DFT results

When the recoil ejection of AlCl from the surface of α-phase Al2O3(0001), bare before modification, O replaced by 2 Cl, 2.9 per nm² (kick along the outward normal to the group fragment of 1 Al and 1 Cl as a whole, which has 2 Al-O and 2 Al-Cl bonds to the surface and whose Al lies 1.64 Å below the highest atom, 1.37 nm² cell at 0 K, one trajectory after a recoil of 9.496 eV, the departing fragment being the kicked atoms with any ligands that hung on them, less any that have broken away) is calculated with r2SCAN molecular dynamics (remark: may be off, as the trajectory didn't conserve energy well), the inward force on the departing fragment at 9.61 fs is 4.51 eV/Å, the inward force on the departing fragment at 21.25 fs is 3.76 eV/Å, the inward force on the departing fragment at 34.69 fs is 2.09 eV/Å, the inward force on the departing fragment at 48.77 fs is 1.53 eV/Å, the inward force on the departing fragment at 64.82 fs is 1.29 eV/Å and the inward force on the departing fragment at 84.37 fs is 1.07 eV/Å.
We ran r2SCAN molecular dynamics on the recoil ejection of HfCl from the surface of hydroxylated monoclinic HfO2(001), with 7.6 bridging OH per nm², then modified (OH replaced by Cl: 1.9 per nm²) (kick along the outward normal to the group HfCl as a whole, which has 5 Hf-O bonds to the surface and whose Hf lies 2.25 Å below the highest atom, 1.06 nm² cell at 0 K, one trajectory after a recoil of 20.37 eV, the departing fragment being the kicked atoms with any ligands that hung on them, less any that have broken away) (remark: may be off, as the trajectory didn't conserve energy well) and found that its inward force on the departing fragment at 301.93 fs is -0.69 eV/Å.